Simulation summary

With strained cells' stresses (r2SCAN), we obtain for sodium gallium sulfide (NaGaS2) in No. 122 a longitudinal modulus M passed to AMSET of 56 GPa.
Calculations on silver indium gallium telluride (Ag2InGaTe4) in No. 82 with strained cells' stresses (r2SCAN) yield a longitudinal modulus M passed to AMSET of 65 GPa.
With strained cells' stresses (r2SCAN+rVV10), we obtain for Sr4As2O in I4/mmm a longitudinal modulus M passed to AMSET of 102 GPa.
Calculations on Hg2WO4 in C2/c (temperature: 900, bands: hse06, carriers: holes, doping: 19) with strained cells' stresses (r2SCAN+U) yield a longitudinal modulus M passed to AMSET of 91 GPa.
With r2SCAN, we obtain for Ta2Ni3Se8 in Pbam (temperature: 300, carriers: holes, doping: 19) a longitudinal modulus M passed to AMSET of 65 GPa.
Calculations on rubidium indium telluride (RbInTe2) in No. 140 with strained cells' stresses (r2SCAN) yield a longitudinal modulus M passed to AMSET of 32 GPa.
Calculations on Al2 Se1 Te2 in No. 9 (temperature: 600, carriers: electrons, doping: 19) with strained cells' stresses (r2SCAN+rVV10) yield a longitudinal modulus M passed to AMSET of 56 GPa.
Calculations on Be1 Cd1 P4 Si2 in No. 82 with strained cells' stresses (r2SCAN) yield a longitudinal modulus M passed to AMSET of 164 GPa.
Calculations on Sr5Bi2O2 in P4/mmm with strained cells' stresses (r2SCAN+rVV10) yield a longitudinal modulus M passed to AMSET of 85 GPa.
Calculations on Ga4 S1 Se3 in No. 186 (temperature: 900, carriers: electrons, doping: 19) with strained cells' stresses (r2SCAN+rVV10) yield a longitudinal modulus M passed to AMSET of 60 GPa.
Calculations on P3 Sb1 Si2 Zn2 in No. 5 with strained cells' stresses (r2SCAN) yield a longitudinal modulus M passed to AMSET of 151 GPa.
With strained cells' stresses (r2SCAN+rVV10), we obtain for Nb2Pd3Se8 in Pbam a longitudinal modulus M passed to AMSET of 62 GPa.